Calculated properties

Crystal; System; Theory; Remark; Result
In(CH3)3/GaAs(110) (clean surface); coverage 0.74 per nm², reacted: split into InC2H6 (on As) and CH3 (on Ga), 1 In-C bond opened; r2SCAN+rVV10; "this method missed its lab check; other products may be lower"; E_ads for reactive adsorption from the gas phase (negative if exothermic) -1.81 eV
dissociation of WCl3Br into WCl2Br and Cl in the gas phase; -; ωB97M-V//ωB97X-D3(BJ); not checked against measurements; BDE(0 K) 3.82 eV
gaseous AlH2(nBu)⁻; doublet, anion of: butyldihydridoaluminium; ωB97X-D3(BJ); -; "Al(center)–H(ligand) distance 1.640 Å; Al(center)–C(ligand) distance 2.022 Å; θ_min(C–Al–H) 110 deg; maximum C-Al-H angle 111 deg; hydrogen–aluminum–hydrogen angle 111 deg"
reaction Ru(Me-amd)2(CO)2* + O* → Ru(CH3NC(CH2)NCH3)(Me-amd)(CO)2* + OH* on Ru(10-11); Me-amd: N,N'-dimethylacetamidinate; harmonic transition-state theory on RPBE//rev-vdW-DF2; the barrier may be too low, as DFT didn't follow the whole path; "log10 of the forward reaction rate per site in s⁻¹ at unit coverages and 200 °C 2.5; log10 of the forward reaction rate per site in s⁻¹ at unit coverages and 300 °C 4.3; log10 of the forward reaction rate per site in s⁻¹ at unit coverages and 400 °C 5.5; log10 of the reverse rate coefficient in s⁻¹ per surface site at 300 °C, for unit coverages of the reacting species 9.2"